First-principles data

Compound	System	Theory	Remark	Core-level Ti 2p3/2 binding energy (from the Fermi level, calibrated to one measured line) [eV]
bare TiN (100) substrate	surface Ti atom (bonded to 5 N, and to Cl of the adsorbate; level with the adsorbate-free surface's top heavy atom; one of 5 alike) beside reacted WCl6 (split into Cl4W (on N and Ti) and 2 × Cl (on Ti)), areal coverage of 0.86 per square nanometer	RPBE ΔSCF on r2SCAN+rVV10 geometries	its lab check passed, but had no case like this; its calibration, in a metal, may not carry over; other products may be lower	454.98
clean C54-TiSi2(001)	surface Ti atom (bonded to H and 8 Si; level with the adsorbate-free surface's top heavy atom) beside intact adsorbed SiH(NMe2)3, areal coverage of 0.64 per square nanometer	r2SCAN ΔSCF on r2SCAN+rVV10 geometries	its lab check passed, but had no case like this; the thin slab distorts; the surface is metastable, as it has a lower form; its calibration, in a metal, may not carry over	453.82